DFT results

| Compound | Symmetry | Case | Functional | Remark | E$_f$ [eV] |
|---|---|---|---|---|---|
| MnAsSe4 | - | neutral Se-on-As antisite in a sheet, 36-atom cell, from the pure elements | r²SCAN | - | 0.75 |
| ordered BaIn$_{0.5}$Ga$_{3.5}$ | P$\bar{4}$m2 | neutral In on the Ga site (site 2 of 5), 30 atoms per supercell, pure elements as reference | HSE06 | doubtful: it includes the strain energy of another functional's geometry | 0.15 |
| ordered Mg$_{0.125}$Zn$_{0.875}$O | C2 | neutral Zn monovacancy (site 2 of 4), 32 atoms per supercell, pure elements as reference | r2SCAN+D3(BJ)-ATM | - | 6.28 |
| Pb$_3$Se$_2$Te | P$\bar{3}$m1 | neutral Te monovacancy, 24 atoms per supercell, pure elements as reference | HSE06 | doubtful: it includes the strain energy of another functional's geometry | 2.42 |
| Cu14ZnIn | P4/mmm | neutral H interstitial, 32-atom cell, from the pure elements | r²SCAN | - | 0.35 |
| FeNi6Ge | P4/mmm | neutral Ge-on-Ni antisite (next to 4 Ge and 8 Ni), 32-atom cell, from the pure elements | vdW-DF2 | doubtful: it includes the strain energy of another functional's geometry | 1.99 |
| SnGe$_3$Si$_{10}$ | R3m | neutral Ge monovacancy (site 1 of 3), 42 atoms per supercell, pure elements as reference | r²SCAN | - | 3.77 |
| K$_2$CaSnO$_4$ | P2/m | neutral Ca on the Sn site, 32 atoms per supercell, pure elements as reference | SevenNet-l3i5+D3(BJ) (machine-learned potential) | - | 0.52 |
| TiTaMoRu | F-43m | neutral Ru-on-Ti antisite, 32-atom cell, from the pure elements | PBEsol | - | 1.14 |
| beta-silyl rubidium | - | neutral H monovacancy (site 2 of 2), 30 atoms per supercell, pure elements as reference | PBEsol | - | 1.04 |
| YGaGe | P3m1 | neutral Ge monovacancy, 24 atoms per supercell, pure elements as reference | r²SCAN | - | 0.78 |
| MgZn$_2$Te$_3$ | Cmc2$_1$ | neutral Mg on the Zn site (site 1 of 2), 24 atoms per supercell, pure elements as reference | r²SCAN | - | -0.94 |
| lutetium oxyselenide | P6$_3$/mmc | neutral Se monovacancy, 30 atoms per supercell, pure elements as reference | r2SCAN+D3(BJ) | - | 4.93 |
| Zr$_3$TaC$_2$N$_2$ | R$\bar{3}$m | neutral N on the C site, 32 atoms per supercell, pure elements as reference | r²SCAN | - | -1.21 |
| ordered Sc$_{0.75}$Ga$_{0.25}$N | C2/m | neutral Ga monovacancy, 32 atoms per supercell, pure elements as reference | PET-OMat-S (machine-learned potential) | - | 5.04 |
| Ba$_2$TlNbO$_6$ | R$\bar{3}$ | neutral O monovacancy, 30 atoms per supercell, pure elements as reference | SOGGA11 | doubtful: it includes the strain energy of another functional's geometry | 1.67 |